Computed values

a-InGaZnO<sub>4</sub> (cooling rate 270 K/ps), metal with the most spin at an O vacancy (charge +1) | r2SCAN (remark: not checked against measurements; a learned potential made the glass; this method's Ga and In couplings were 30 to 70% too small in two measured radicals; the isotropic part lacks core polarization; such forms are almost never the stable ones; some sites may ionize in a larger cell; some sites aren't minima in HSE06; some sites ionize in HSE06) | isotropic ⁶⁹Ga hyperfine coupling (mean over 12 sites where that is Ga) 1565 MHz | isotropic ⁶⁹Ga hyperfine coupling (lowest of 12 sites where that is Ga) 909 MHz | isotropic ⁶⁹Ga hyperfine coupling (highest of 12 sites where that is Ga) 2917 MHz | scatter (1σ) of the isotropic ⁶⁹Ga hyperfine coupling (over 12 sites where that is Ga) 616 MHz